{"compound": "HfNiCuIn", "space_group": "F-43m", "method": "r²SCAN", "formation energy [eV/atom]": -0.35}
{"compound": "Mg5ZnTe2SSe3", "space_group": "P1", "method": "GGA-PBEsol", "calculated band gap [eV]": 2.18}
{"compound": "Ga2AlBN4", "space_group": "P-42m", "method": "HSE", "calculated band gap [eV]": 4.29}
{"compound": "Cd5Hg3S8", "space_group": "P3m1", "system": "(0001) plane strained biaxially by -1%", "method": "PET-MAD-S 1.6+D3(BJ) (machine-learned potential)", "energy relative to the unstrained cell [meV/atom]": 1.398, "mean in-plane stress, positive in tension [GPa]": -0.883}
{"compound": "YCuS2", "space_group": "P3m1", "method": "TASK", "electron effective mass [m_e]": 0.82}
{"compound": "Ta3Al2Si4", "space_group": "C2", "system": "constrained to the Mo3Al2Si4 lattice", "method": "vdW-DF3-opt1", "density of states within about 0.2 eV of the Fermi level [states/eV per atom]": 0.174}
{"compound": "TaSi", "space_group": "Pnma", "system": "under uniaxial strain of -0.5% in the [001] direction", "method": "SevenNet-0 (machine-learned potential)", "lowest optical phonon at the zone centre (negative if imaginary) [cm⁻¹]": 45.98}
{"compound": "Ru4PtNi", "space_group": "Cmmm", "system": "constrained to the Fe4PtNi lattice", "method": "PBEsol+SOC", "density of states within about 0.2 eV of the Fermi level [states/eV per atom]": 0.845}
{"compound": "Ga2O3 (gallium oxide)", "space_group": "Pbcn", "method": "DFT-LDA", "calculated smallest direct gap [eV]": 2.631, "experiment": "Ga2O3 (β, C2/m): smallest direct gap 4.9 eV (ARPES)"}
{"compound": "LiSr2O6I", "space_group": "R-3", "method": "PBEsol+D3(BJ)", "remark": "without LO-TO splitting", "highest zone-center phonon [cm-1]": 733}
{"compound": "Zn4Cu2Ga", "space_group": "I4/mmm", "method": "PET-OMat-S (machine-learned potential)", "formation energy [eV/atom]": 0.03}
{"compound": "TiHfSi2", "space_group": "Pmc21", "method": "optB86b-vdW", "density of states within about 0.2 eV of the Fermi level [states/eV per atom]": 0.281}
{"compound": "RuPd5", "space_group": "P-62m", "system": "uniaxial ε_[11-20] = +3%, ε_⊥ = 0", "method": "DFT-LDA", "density of states within about 0.2 eV of the Fermi level [states/eV per atom]": 2.024}
{"compound": "SnSiO4", "space_group": "Pnc2", "method": "rigid-ion Morse (force field)", "remark": "without LO-TO splitting", "highest zone-center phonon [cm-1]": 957}
{"compound": "CsRbPb2Cl6", "space_group": "Pmn21", "method": "PET-OMat-S+D3(BJ) (machine-learned potential)", "remark": "without LO-TO splitting", "highest zone-center phonon [cm-1]": 217}
{"compound": "Au2NiIn", "space_group": "I4/mmm", "method": "GGA-PBEsol", "resistivity times mean free path, ρλ (in the basal plane) [10⁻¹⁶ Ω m²]": 8.358, "resistivity times mean free path, ρλ (along c) [10⁻¹⁶ Ω m²]": 7.233}